First-principles data

At the r2SCAN level, CuMgInTe3 [Cm] shows a formation energy of -0.57 eV per atom.
At the r²SCAN+D4 level, VSe4I [C2/c, #15] shows a formation energy of -0.43 eV per atom.
According to r²SCAN+rVV10, Sr2CdAs2 [Cmc2_1, #36] has a shear modulus of 28 GPa and a Young's modulus of 69 GPa.
At the r2SCAN level, a Zr2TlC(10-11) slab [P6_3/mmc, #194] shows a surface energy of 1.83 J/m².
At the r²SCAN+rVV10 level, K2PdF5 [P4/mmm, #123] shows a volume of 17.1 Å³ per atom.
According to HSE06, Na2ZnO2 [P21/c] has a calculated least direct gap of 3.14 eV.
According to r2SCAN, Pd [Fm-3m] (element: N) has a calculated band gap once filled with N of 0.00 eV.
At the r2SCAN level, Pd5Au7 [C2/m] shows a bulk modulus of 167 GPa.